PBE+D3(BJ) predicts that monoclinic PdTaNbS6 (#8) (+1.5% strain applied along the [010] axis) has a cell volume per atom of 18.7 Å3/atom.
PBEsol gives tetragonal GeSe2 (#122) (+3% strain applied along the [001] axis) a lowest zone-center optical phonon frequency (negative if imaginary) of 39.28 cm-1.
PBEsol predicts that hexagonal KLiS (#194) has a Voigt–Reuss–Hill shear modulus of 20.96 GPa, a modulus of elasticity (Hill average) of 50.80 GPa, a second-order elastic constant C11 of 68.55 GPa, a second-order elastic constant C12 of 18.62 GPa and a second-order elastic constant C13 of 15.49 GPa.
LDA gives CuZn (R-3m) a DOS within ~0.2 eV of EF of 0.272 states/eV per atom and an average electron speed at the Fermi level of 11.57 10⁵ m/s.
PBEsol+D3 predicts that Zn2InGaAl2O8 (Pm) has an electron band mass of 0.24 m₀.
PBE gives C49 ZrSi2 ((001) plane strained biaxially by +3.6%) a calculated bandgap energy of 0.00 eV. In experiments on unstrained ZrSi2 (Cmcm), the band gap is 0 eV (metallic, no gap).
PBE gives orthorhombic Ba4AlFeNb2O12 (#38) (+1.5% strain applied along the [010] axis) a maximum spin magnetic moment on a single atom of 3.914 μ_B, a strain energy of 1.764 meV/atom and a uniaxial stress (+ tensile, − compressive) of 2.920 GPa.
PBEsol gives cubic NiInSn (#216) a volumetric mass density of 8.383 g/cc, a mean distance to the closest neighbouring atom of 2.659 Å, a cell length a of 6.141 Å and an average Ni-site bond length (8 nearest neighbors) of 2.659 Å.